## Nb7MoN8 (Pmm2, #25), +1.6% (010) biaxial strain
DFT-r2SCAN results
lattice parameter along the a axis: 3.006 Å
unit-cell parameter b: 11.08 Å
lattice parameter c: 5.201 Å
calculated density: 8.228 g cm⁻³
average distance from each atom to its closest neighbor: 2.210 Å
shortest N–X distance (X in the first shell): 2.194 Å

## ZrMoN2 (P-3m1, #164)
DFT-r2SCAN results
lattice parameter along the a axis: 2.969 Å
lattice parameter c: 5.821 Å
calculated density: 8.041 g cm⁻³
average distance from each atom to its closest neighbor: 2.226 Å